Computed values

When AcAlPd4 (space group Cmmm, no. 65) is calculated with r2SCAN, the hyperbolic bandwidth is 0.00 eV and the interband ε_2 averaged over 800–2500 nm is 46.

When LaNi5Sn2 (space group Immm, no. 71) is calculated with r2SCAN, the hyperbolic bandwidth is 0.00 eV and the interband ε_2 averaged over 800–2500 nm is 46.

When Sr2Pd6As5 (space group I4/mmm) is calculated with r2SCAN, the hyperbolic bandwidth is 0.00 eV and the interband ε_2 averaged over 800–2500 nm is 23.

When RuZn11Zr (space group C2/m, no. 12) is calculated with r2SCAN, the hyperbolic bandwidth is 0.00 eV and the interband ε_2 averaged over 800–2500 nm is 49.

When In3Te (space group P6_3/mmc, no. 194) is calculated with r2SCAN+rVV10, the hyperbolic bandwidth is 0.00 eV and the interband ε_2 averaged over 800–2500 nm is 45.

When ScZn2 (space group P6_3/mmc, no. 194) is calculated with r2SCAN, the hyperbolic bandwidth is 0.00 eV and the interband ε_2 averaged over 800–2500 nm is 43.

When Al2Cu3Pd (space group Fddd, no. 70) is calculated with r2SCAN, the hyperbolic bandwidth is 0.00 eV and the interband ε_2 averaged over 800–2500 nm is 35.

We ran r2SCAN on La3ScAu2 (space group Ibam) and found that its hyperbolic bandwidth is 0.00 eV and its interband ε_2 averaged over 800–2500 nm is 32.

When Ag5Sc6Zn (space group Cmmm, no. 65) is calculated with r2SCAN, the hyperbolic bandwidth is 0.00 eV and the interband ε_2 averaged over 800–2500 nm is 18.

When InSn (space group Cmmm, no. 65) is calculated with r2SCAN, the hyperbolic bandwidth is 0.00 eV and the interband ε_2 averaged over 800–2500 nm is 37.

We ran r2SCAN on Mg2IrPt (space group P4/mmm) and found that its hyperbolic bandwidth is 0.00 eV and its interband ε_2 averaged over 800–2500 nm is 29.

We ran r2SCAN on Al2GaZn8 (space group C2/m, no. 12) and found that its hyperbolic bandwidth is 0.00 eV and its interband ε_2 averaged over 800–2500 nm is 35.

When AgAl2PtTi2 (space group P-6m2, no. 187) is calculated with r2SCAN, the hyperbolic bandwidth is 0.00 eV and the interband ε_2 averaged over 800–2500 nm is 29.

We ran r2SCAN on Ca3Ge2PdSn3 (space group P-62m, no. 189) and found that its hyperbolic bandwidth is 0.00 eV and its interband ε_2 averaged over 800–2500 nm is 27.

We ran r2SCAN on NiPY (space group P-6m2, no. 187) and found that its hyperbolic bandwidth is 0.00 eV and its interband ε_2 averaged over 800–2500 nm is 14.

We ran r2SCAN on Bi2FLa2OS4 (space group P-4m2, no. 115) and found that its hyperbolic bandwidth is 1.46 eV and its interband ε_2 averaged over 800–2500 nm is 7.1.

We ran r2SCAN on In2Pd2Y (space group P2_1/m, no. 11) and found that its hyperbolic bandwidth is 0.00 eV and its interband ε_2 averaged over 800–2500 nm is 28.

When InRh8Sb2 (space group Immm, no. 71) is calculated with r2SCAN, the hyperbolic bandwidth is 0.00 eV and the interband ε_2 averaged over 800–2500 nm is 67.

We ran r2SCAN on LaRh2Zn9 (space group I4_1/amd, no. 141) and found that its hyperbolic bandwidth is 0.00 eV and its interband ε_2 averaged over 800–2500 nm is 51.

When Ba3Sn11 (space group Immm, no. 71) is calculated with r2SCAN, the hyperbolic bandwidth is 0.00 eV and the interband ε_2 averaged over 800–2500 nm is 49.

We ran r2SCAN on Cu8In3Sn (space group P3m1) and found that its hyperbolic bandwidth is 0.00 eV and its interband ε_2 averaged over 800–2500 nm is 55.

When AgCuF4 (space group I4/mcm, no. 140) is calculated with r2SCAN+U, the hyperbolic bandwidth is 0.00 eV and the interband ε_2 averaged over 800–2500 nm is 4.0.

We ran r2SCAN on CaRhSn (space group P4/nmm, no. 129) and found that its hyperbolic bandwidth is 0.00 eV and its interband ε_2 averaged over 800–2500 nm is 19.

When Au2TiZn6 (space group C2/m, no. 12) is calculated with r2SCAN, the hyperbolic bandwidth is 0.00 eV and the interband ε_2 averaged over 800–2500 nm is 45.